Calculated properties

When an isolated system of one neutral zirconium atom and one neutral cesium atom (lowest potential curve found, separated-atom asymptote set to zero) is calculated with scalar-relativistic CCSD(T) (remark: not checked against measurements), the interatomic potential at 3 Å is -0.219 eV.

We ran RPBE//rev-vdW-DF2 on CH3CCH* → CH3CC* + H* on the Si-terminated Mo3Si(110) surface and found that its forward barrier Ea,fwd, referenced to the adsorbed reactant is 1.10 eV and its transition-state energy referenced to the vapour-phase reactant is -0.28 eV.

We ran PBEsol on hexagonal AlN (P63mc) (wurtzite, equibiaxial tensile strain in the (0001) plane, out-of-plane stress relaxed) and found that its true stress averaged over the two in-plane directions at ε_biax = 7% is 21.3 GPa.

We ran r2SCAN + T-matrix and Boltzmann transport on Hf on Al's site in alpha-Al2O3 (R-3c) (charge +1, no free-carrier scattering, 1e20 defects/cm³) (remark: this method missed its lab check on dopants that give free carriers) and found that its mean phonon-defect scattering rate at 2 THz (mass perturbation only) is 3.8 ns⁻¹, its mean phonon-defect scattering rate at 3 THz (mass perturbation only) is 57 ns⁻¹, its mean phonon-defect scattering rate at 4 THz (mass perturbation only) is 550 ns⁻¹, its mean phonon-defect scattering rate at 6 THz (mass perturbation only) is 90 ns⁻¹, its mean phonon-defect scattering rate at 8 THz (mass perturbation only) is 71 ns⁻¹ and its mean phonon-defect scattering rate at 12 THz (mass perturbation only) is 43 ns⁻¹.

We ran r2SCAN with HSE06 band edges + a polaron self-interaction correction on a Mg dopant on a Si site (MgSi) in orthorhombic CN4Si2 (Aea2) (remark: such peaks were too low in GaN) and found that its luminescence band maximum for radiative capture of an electron by the defect with charge -1 is 2.68 eV.

When the gas-phase dissociative ionization e⁻ + tBuF → CH3CFCH3⁺ + CH3 + 2 e⁻ (parent molecule: tert-butyl fluoride) is calculated with r2SCAN-D4//ωB97X-D3(BJ), the thermochemical onset at 0 K is 10.54 eV.

When an O atom (bonded to 1 Ga and 3 Zn; 3.63 Å from the defect) at an O vacancy holding one H (charge -1; as H on metal; the missing O was bonded to 2 In and 1 Ga; nearest metals Zn at 1.7 Å, In at 2.0 Å, In at 2.5 Å, Zn at 3.0 Å and Ga at 3.5 Å) in amorphous InGaZnO4 quenched at 270 K/ps is calculated with r2SCAN (remark: not checked against measurements; a learned potential made the glass; it may ionize in a larger cell; metals trap two of the electrons, and in HSE06 such forms are almost never as stable as charge +1; without the cell's charged background, about 0.2 eV higher per unit of positive charge; with the core hole its sign may differ), the initial-state ΔBE(O 1s) vs. the O mean in the defect-free film is 0.69 eV and the initial-state O 1s core-level binding energy shift relative to the same atom in the defect-free structure is 0.41 eV.

When an O atom (bonded to 2 In and 1 Zn; 2.53 Å from the defect) at an O vacancy (charge 0; the missing O was bonded to 1 In and 2 Ga; nearest metals Ga at 1.5 Å, In at 1.7 Å, Ga at 2.9 Å, In at 3.0 Å and Zn at 3.2 Å) in amorphous In-Ga-Zn-O (In:Ga:Zn = 4:2:3) is calculated with r2SCAN (remark: such values missed their lab check; a learned potential made the glass), the C_Q (e²qQ/h) of ¹⁷O is 5.76 MHz and the asymmetry parameter η of the electric field gradient tensor is 0.12.

When nonpolar orthorhombic Pbcn HfO2 co-doped with 6.25 cat.% Y and 6.25 cat.% Sc and charge-compensated by vacancies on 3.12% of the oxygen sites (zero pressure, one Hf28Y2Sc2O62 SQS) is calculated with HSE06 on r2SCAN+rVV10 geometries (remark: not checked against measurements), the energy relative to the polar orthorhombic Pca2_1 phase is 44.7 meV per formula unit.

When Ti on Hf's site next to interstitial H in HfSiO4 (I41/amd) (charge +1, C1 symmetry, local vibrational mode: the 3rd highest of 4, a bend or wag of H across its bond to O, in a phonon gap) is calculated with r2SCAN, the mode kinetic energy fraction on the defect H is 0.44, the squared amplitude of the normalised mass-weighted eigenvector on one O atom at a distance of 0.99 Å from the defect H is 0.32, the kinetic energy fraction of the mode localized on a Si atom near the defect is 0.12 and the inclination to the c axis of the motion of the hydrogen atom in the defect is 34 °.

We ran LAK on Os3Sn7 (Im-3m) (r2SCAN structure) and found that its areal ballistic conductance for transport normal to the (001) plane is 0.304 ×10¹⁵ S/m², its areal ballistic conductance for transport normal to the (110) plane is 0.306 ×10¹⁵ S/m² and its areal ballistic conductance for transport normal to the (111) plane is 0.313 ×10¹⁵ S/m².

When InMe3 adsorbed on θ-TaN(0001), with a full layer of NH in the places of the next N (coverage 1.12 per nm², intact) is calculated with r2SCAN+rVV10 (remark: not checked against measurements; an idealized termination), the Ead (negative values indicate attraction to the surface) is -0.73 eV.

We ran detailed balance with unit sticking on optB88-vdW//rev-vdW-DF2 on Al(N(CH3)2)3* on Al/Ni-terminated NiAl(110) (remark: the same calculation in rev-vdW-DF2 missed its lab check on binding energies) and found that its log10 of the rate constant for desorption in s⁻¹ at 200 °C is -8.6, its log10 of the rate constant for desorption in s⁻¹ at 300 °C is -3.7 and its log10 of the rate constant for desorption in s⁻¹ at 400 °C is -0.4.

When the reaction O-H* + Ru(tmm)(CO)3 → O-Ru(CO)3(tmm·H)* (Ru(tmm)(CO)3 = tricarbonyl(trimethylenemethane)ruthenium) at a full inhibitor layer of 3-hexyne (bound by hexyne + H* → C6H11*; 2.7 per nm²), less one molecule per cell, on amorphous MoO3 with an OH density of 4.1 nm⁻², as a model of native Mo oxide (simulation cell cross-section 1.46 nm²) is calculated with optB88-vdW//r2SCAN+rVV10 (remark: not checked against measurements; a surface atom is drawn up, over an unknown barrier; one patch of a glass that a learned potential made), the energy change of reaction from isolated reactants to adsorbed products is -0.59 eV.

We ran HSE06 (partly with r2SCAN force constants) + T-matrix and Boltzmann transport on a C dopant on a P site (CP) in zinc-blende GaP (F-43m) (defects of charge -1 at 1 × 10²⁰ cm⁻³, no scattering by free electrons or holes) (remark: the same calculation in r2SCAN missed its lab check on dopants that give free carriers; the defect's scattering is probably a little low) and found that its κ_lat(200 K) is 128 W/(m·K), its κ_lat(400 K) is 62.8 W/(m·K) and its κ_lat(600 K) is 40.5 W/(m·K).

When the gas-phase dissociation BFBr2 → BBr2 + F is calculated with CCSD(T)//ωB97X-D3(BJ) (remark: not checked against measurements), the 0 K bond dissociation energy is 7.00 eV.